With r²SCAN, we obtain for orthorhombic HfO4Pt in Pmn21, no. 31 a D_calc of 10.39 g/cm^3, an energy relative to competing phases of 39 meV atom⁻¹ and a crystal binding energy relative to isolated atoms of 6.08 eV atom⁻¹. With r2SCAN+rVV10, we obtain for trigonal C2F6Na2O4Si in P-3m1, no. 164 a D_calc of 1.81 g/cm^3 and a crystal binding energy relative to isolated atoms of 5.08 eV atom⁻¹.